First-principles data

Compound  Space group  System  Theory  Result  experiment
MgS  Pm3̄n  -  r2SCAN  density 1.68 g/cm³; cohesive energy 3.88 eV/atom  MgS (Fm-3m): cohesive energy = 739 kJ/mol (heats of formation); MgS (cubic, Fm-3m): density = 2.68 g/cm³ (298 K)
AsPSiZn  I2₁2₁2₁  -  r2SCAN+rVV10  density 4.15 g/cm³; energy above competing phases 8 meV/atom; cohesive energy 3.60 eV/atom  -
CrAu2  P6/mmm  -  PBE  density 14.18 g/cm³; energy above competing phases 126 meV/atom; cohesive energy 3.28 eV/atom; states at Fermi level 0.35 per eV per atom  -
Dy₂GeTe  P6₃/mmc  NSP calculation  PBE  density 7.84 g/cm³; states at Fermi level 0.16 per eV per atom  -